Calculated properties

Si(100) 2×1 with both atoms of every dimer bearing one F, etch step (*O)(*Si)(*SiF)SiF + F(g) → (*O)(*SiF)SiF2 + *Si• (F• breaking the Si-Si back bond; O inserted in one of its back bonds), in-plane supercell area: 1.18 nm2
functional: HSE06-D3(BJ)//r2SCAN+rVV10 with a ωB97M-V cluster correction
remark: not checked against measurements; its electronic state is in doubt
reaction energy from the separated reactants to the product: -4.35 eV

reaction Hf(N(CH3)2)3N* + H* → Hf(N(CH3)2)2N* + HN(CH3)2* on Hf/N-terminated HfN(100)
functional: rev-vdW-DF2
remark: this method puts whole depositions too far uphill
ΔE_rxn (species adsorbed separately): 0.64 eV